Computed values

Crystal; Symmetry; System; Theory; Remark; Result
PbSn; R-3m; started as CuPt type; DFT (r2SCAN); -; DOS within ~0.2 eV of EF 0.501 states/eV per atom
double perovskite Ba2CaMoO6; -; -; DFT (PBEsol); -; static relative permittivity 40.2
CMn2SW2; Pmn21; -; DFT (r2SCAN); doubtful; calculated bandgap energy 0.00 eV
cesium hexafluoroarsenate (CsAsF6); R-3; on the lattice of RbAsF6; DFT (r2SCAN); -; effective mass of electrons 0.88 m0
ordered AlSe0.5S0.5; -; two-dimensional crystal; DFT (PBE); doubtful; electron affinity (EA) 4.25 eV
FeIrMg2O6; P21/c; -; PBE+U; -; ΔHf -2.01 eV per atom
Mg3S2Se; P3m1; -; DFT (PBEsol); -; ΔHf -1.34 eV per atom
ordered PtNiGe0.5Si1.5; Pm; -0.8% biaxial strain in the (001) plane; DFT (PBEsol); -; volume per atom 13.6 Å3/atom